YIrNiP$_2$ (#119) by LDA => calculated band gap E$_g$ 0.00 eV
PbRu$_2$O$_6$ (#162) by HSE06 (remark: without LO-TO splitting) => highest-frequency Γ mode without LO–TO splitting 638 cm⁻¹
2H-YCuO$_2$ by SevenNet-l3i5 (machine-learned potential) => volume per atom 15.7 Å³/atom
CaHfIrAl (#216) by PBEsol => B$_0$ 133 GPa
TiCoSi (#189) by OFR2 => density of states within about 0.2 eV of the Fermi energy 0.684 states/eV per atom
LiNbO3-type ZnTiO$_3$ by r2SCAN (remark: without LO-TO splitting) => highest-frequency Γ mode without LO–TO splitting 783 cm⁻¹
NiAs-type PtSn (#194), (11$\bar{2}$0)-plane biaxial strain: -0.8% by PBEsol => density of states within about 0.2 eV of the Fermi energy 0.360 states/eV per atom, mean magnitude of the group velocity on the Fermi surface 9.935 10⁵ m/s, strain energy E$_s$ 1.724 meV per atom, mean in-plane stress (negative in compression) -1.663 GPa
2H-WSe$_2$ (#194), [1$\bar{1}$00]–[11$\bar{2}$0] shear strain: +4.5% by HSE06+D3 => lowest zone-center optical phonon frequency (negative if imaginary) 20.12 cm⁻¹